Simulation summary

When tetragonal Pt12Si3Ge (P-42m) is calculated with MS-B86bl (remark: doubtful: it includes the strain energy of another functional's geometry), the mixing energy relative to Pt3Ge and Pt3Si in the I4/mcm structure is 2.793 meV atom⁻¹.